Calculated properties

| Formula | System | Functional | Remark | Built-in potential Vbi (n-type Schottky barrier at the top electrode minus that at the bottom, at D = 0) [V] |
|---|---|---|---|---|
| shorted FeCAP made of (001)-oriented Pca21 Hf0.5Zr0.5O2 and (111)-oriented, nitrogen-terminated TiN electrodes | 8 cation planes thick, ordered alloy, rock-salt TiN strained to fit the film, abrupt single-domain model, polarization counted from cubic fluorite, with 1 O removed for each outermost cation at its top interface | PBEsol on r2SCAN+rVV10 geometries | not checked against measurements; an electrode reconstructed; such voltages were far off in lab checks, mostly with the wrong sign | -1.20 |